Calculated properties

compound, case, method, remark, result
"Br adsorbed on clean Rh(111), coverage 8.0 nm⁻²", "reaction 1/2 Br2(g) → Br(surface), 0.75 nm² slab cell", rev-vdW-DF2//r²SCAN+rVV10, r2SCAN+rVV10 missed its lab check; r2SCAN+rVV10's magnetism here may be an artefact, mean reaction energy (from zero up to this coverage) -1.62 eV; mean reaction energy (from 5.4 per nm² up to this coverage) -0.68 eV
Ge(111)-Cl surface with 4.8 nm⁻² of additional adsorbed Cl on top of one Cl per top Ge atom, "reaction 1/2 Cl2(g) → Cl(surface), 1.25 nm² slab cell", RPBE//r²SCAN+rVV10, "r2SCAN+rVV10 missed its lab check on metals; a rebuilt layer, which a real surface needn't reach", mean reaction energy (from zero up to this coverage) -0.85 eV; mean reaction energy (from 3.2 per nm² up to this coverage) -1.40 eV
(2×1) O/W(110) surface (1/2 ML O in 3-fold hollows) with an additional 7.1 adsorbed F per nm², "reaction F(g) → F(surface), 1.13 nm² slab cell", rev-vdW-DF2//r²SCAN+rVV10, "r2SCAN+rVV10 missed its lab check; a rebuilt layer, which a real surface needn't reach", mean reaction energy (from zero up to this coverage) -4.81 eV
"initially clean, unterminated 4H-SiC(11-20) after adsorbing 14.9 nm⁻² of F", "reaction F(g) → F(surface), 1.07 nm² slab cell", r²SCAN+rVV10, "this method missed its lab check on metals; a rebuilt layer, which a real surface needn't reach", mean reaction energy (from zero up to this coverage) -5.33 eV
"GaAs(110) surface carrying 4.4 adsorbed hydrogen atoms per nm², with no adsorbates beforehand", "reaction 1/2 H2(g) → H(surface), 1.35 nm² slab cell", RPBE//r²SCAN+rVV10, r2SCAN+rVV10 missed its lab check on metals, mean reaction energy (from zero up to this coverage) 0.03 eV; mean reaction energy (from 3.0 per nm² up to this coverage) -0.03 eV
"GaN(0001) with a 3:4 F:top-layer Ga ratio, after substitution of 3.8 N nm⁻² by 3 F apiece", "reaction N(surface) + 3 HF(g) → 3 F(surface) + NH3(g), 1.05 nm² slab cell", HSE06//r²SCAN+rVV10, "not checked against measurements; a rebuilt layer, which a real surface needn't reach; the polar slab has an unscreened field", mean reaction energy (from zero up to this coverage) -2.23 eV; mean reaction energy (from 2.9 per nm² up to this coverage) -1.83 eV
"Cl adsorbed on clean Au(111), coverage 4.6 nm⁻²", "reaction HCl(g) → Cl(surface) + 1/2 H2(g), 0.87 nm² slab cell", RPBE//r²SCAN+rVV10, r2SCAN+rVV10 missed its lab check, mean reaction energy (from zero up to this coverage) 0.39 eV
"initially bare tetragonal SrTiO3(001), TiO2-ended, after replacing 5.0 O per nm² by S", "reaction O(surface) + H2S(g) → S(surface) + H2O(g), 1.21 nm² slab cell", RPBE//r²SCAN+rVV10, "not checked against measurements; a rebuilt layer, which a real surface needn't reach", mean reaction energy (from zero up to this coverage) -0.19 eV; mean reaction energy (from 2.5 per nm² up to this coverage) 0.48 eV
"bare 2×2-reconstructed Si(111) containing adatoms and rest atoms, following bromine adsorption to 15.6 × 10¹⁴ cm⁻²", "reaction HBr(g) → Br(surface) + 1/2 H2(g), 1.53 nm² slab cell", rev-vdW-DF2//r²SCAN+rVV10, "r2SCAN+rVV10 missed its lab check on metals; a rebuilt layer, which a real surface needn't reach", mean reaction energy (from zero up to this coverage) -0.99 eV
"α-quartz SiO2(10-10) with 7.6 vicinal silanols per nm², after replacing 2.3 OH per nm² by F", "reaction OH(surface) + HF(g) → F(surface) + H2O(g), 1.31 nm² cell", r²SCAN+rVV10, not checked against measurements, mean reaction energy (from zero up to this coverage) -0.21 eV; mean reaction energy (from 0.8 per nm² up to this coverage) -0.23 eV
restructured C54 TiSi2(001) with 11.5 S nm⁻² adsorbed on the initially bare surface, "reaction H2S(g) → S(surface) + H2(g), 1.57 nm² slab cell", RPBE//r²SCAN+rVV10, "not checked against measurements; a rebuilt layer, which a real surface needn't reach", mean reaction energy (from zero up to this coverage) -0.89 eV
"diamond(100)-(2×1), with one H on each dimer atom, after replacing 7.9 H per nm² by F", "reaction H(surface) + HF(g) → F(surface) + H2(g), 1.01 nm² slab cell", rev-vdW-DF2//r²SCAN+rVV10, r2SCAN+rVV10 missed its lab check on metals, mean reaction energy (from zero up to this coverage) 0.71 eV; mean reaction energy (from 4.0 per nm² up to this coverage) 0.77 eV
"initially bare Ru(10-10), after adsorbing 4.4 N per nm²", "reaction N(g) → N(surface), 0.92 nm² cell", r²SCAN+rVV10, this method missed its lab check; r2SCAN+rVV10's magnetism here may be an artefact, mean reaction energy (from zero up to this coverage) -5.62 eV
"fluorinated anatase TiO2(101), with 5.2 terminal F and 5.2 bridging F per nm², after adsorbing 5.2 HF per nm²", "reaction HF(g) → HF(surface, split or whole), 1.16 nm² slab cell", RPBE//r²SCAN+rVV10, "not checked against measurements; a rebuilt layer, which a real surface needn't reach", mean reaction energy (from zero up to this coverage) -0.62 eV; mean reaction energy (from 3.4 per nm² up to this coverage) -0.86 eV
"I adsorbed on clean Ir(100), coverage 13.6 nm⁻²", "reaction 1/2 I2(g) → I(surface), 1.18 nm² slab cell", RPBE//r²SCAN+rVV10, "r2SCAN+rVV10 missed its lab check; a rebuilt layer, which a real surface needn't reach", mean reaction energy (from zero up to this coverage) -0.49 eV; mean reaction energy (from 10.2 per nm² up to this coverage) 0.32 eV
"H adsorbed on clean Mo(100), coverage 15.2 nm⁻²", "reaction H(g) → H(surface), 0.79 nm² slab cell", RPBE//r²SCAN+rVV10, r2SCAN+rVV10 missed its lab check; r2SCAN+rVV10's magnetism here may be an artefact, mean reaction energy (from zero up to this coverage) -2.76 eV
surface formed by adsorbing HCl on bare InP(110) at an areal density of 8.2 nm⁻², "reaction HCl(g) → HCl(surface, split or whole), 1.47 nm² slab cell", rev-vdW-DF2//r²SCAN+rVV10, "r2SCAN+rVV10 missed its lab check on metals; a rebuilt layer, which a real surface needn't reach", mean reaction energy (from 6.1 per nm² up to this coverage) -0.73 eV
initially bare a-Al2O3 after replacement of 2.7 O/nm² with Br (2 Br per O replaced), "reaction O(surface) + 2 HBr(g) → 2 Br(surface) + H2O(g), 1.11 nm² slab cell", RPBE//r²SCAN+rVV10, "not checked against measurements; a rebuilt layer, which a real surface needn't reach; one patch of a glass that a learned potential made", mean reaction energy (from zero up to this coverage) -0.86 eV; mean reaction energy (from 0.9 per nm² up to this coverage) -0.49 eV
"Cu2O(111), initially unterminated, after 7.3 O/nm² were exchanged for 2 Cl each", "reaction O(surface) + 2 HCl(g) → 2 Cl(surface) + H2O(g), 1.24 nm² slab cell", HSE06//r²SCAN+rVV10, "not checked against measurements; a rebuilt layer, which a real surface needn't reach", mean reaction energy (from zero up to this coverage) -2.02 eV; mean reaction energy (from 4.8 per nm² up to this coverage) -1.39 eV
initially unpassivated cubic TaN(100) with fluorine adsorbed to an areal density of 20.8 atoms/nm², "reaction 1/2 F2(g) → F(surface), 0.77 nm² slab cell", RPBE//r²SCAN+rVV10, "not checked against measurements; a rebuilt layer, which a real surface needn't reach; r2SCAN+rVV10's magnetism here may be an artefact; the slab may be too thin; the starting surface has a lower form", mean reaction energy (from zero up to this coverage) -4.19 eV; mean reaction energy (from 15.6 per nm² up to this coverage) -4.02 eV
"originally adsorbate-free NiSi(010) (space group setting Pnma, shortest cell edge b) after an uptake of 7.1 O atoms/nm²", "reaction 1/2 O2(g) → O(surface), 1.13 nm² slab cell", r²SCAN+rVV10, "not checked against measurements; a rebuilt layer, which a real surface needn't reach; the starting surface has a lower form", mean reaction energy (from zero up to this coverage) -4.04 eV; mean reaction energy (from 3.5 per nm² up to this coverage) -4.20 eV
OH-terminated MgO(111) (initial bridging hydroxyl density 13.1 nm⁻²) with 3.3 OH/nm² exchanged for F, "reaction OH(surface) + HF(g) → F(surface) + H2O(g), 0.92 nm² slab cell", (RPA+rSE)@PBEsol//r²SCAN+rVV10, not checked against measurements, mean reaction energy (from zero up to this coverage) -0.91 eV
Si0.5Ge0.5(100)-p(2×2) buckled dimers + 1.6 O/nm² (adsorbed on the bare surface), "reaction 1/2 O2(g) → O(surface), 1.23 nm² slab cell", r²SCAN+rVV10, "this method missed its lab check on metals; a rebuilt layer, which a real surface needn't reach; one random arrangement of the alloy", mean reaction energy (from zero up to this coverage) -3.89 eV; mean reaction energy (from 0.8 per nm² up to this coverage) -3.94 eV
"initially bare ZrN(100), after adsorbing 9.5 S per nm²", "reaction S(g) → S(surface), 0.84 nm² cell", r²SCAN+rVV10, "not checked against measurements; a rebuilt layer, which a real surface needn't reach; the slab may be too thin", mean reaction energy (from zero up to this coverage) -4.84 eV